Computed values

hexagonal Pd2Bi [P-62m], (10-10) face, 20.0 Å thick film by r2SCAN+SOC -> work function 4.4 eV
orthorhombic ZrNbSb [Pnma], (100) face, 7.3 Å thick film by optB88-vdW -> work function 3.2 eV
tetragonal CuZn2Al [I4/mmm], (100) face, 3.8 Å thick film by r2SCAN+D4 -> surface energy 1.4 J/m2
LaIr2CoAl4 [R-3m], neutral Al vacancy (4-fold site), 32-atom cell, from the pure elements by DFT-HSE06 (remark: doubtful: it includes the strain energy of another functional's geometry) -> defect formation energy 2.9 eV
TaCr2 [Fd-3m] by rSCAN -> density of states within about 0.4 eV of the Fermi level 0.953 states/eV per atom
orthorhombic Y4CSb2 [Fmmm] by DFT-PBEsol -> calculated band gap 0.0 eV
BaZnCO3F2 [P63/m], B substituting for C, 25% B by evGW@r2SCAN -> calculated widest gap near the Fermi level 4.874 eV, calculated gap between filled and empty levels 2.598 eV
TiAl3-type Pd3In [I4/mmm], Bi atom occupying a Pd lattice site (site 2 of 2), site fraction 1/24 by PET-OMat-S (machine-learned potential) -> substitution energy 1.0 eV
CrCoGe [P63/mmc], As substituting for Ge, 1 in 12 by DFT-PBEsol -> substitution energy 0.0 eV
orthorhombic IrAsTe [Pca21], (010) face, 12.3 Å thick film by DFT-r2SCAN -> surface energy 0.9 J/m2
Mo2WMn6Si3 [C2/m] by PET-OMat-S (machine-learned potential) -> transverse speed of sound in a polycrystal 3.642 km/s, elastic Debye temperature 527.0 K
tetragonal ZrNbSi2As2 [P4mm], neutral interstitial Si, calculated in a cell of 24 atoms by DFT-r2SCAN -> density of states within about 0.4 eV of the Fermi level 0.299 states/eV per atom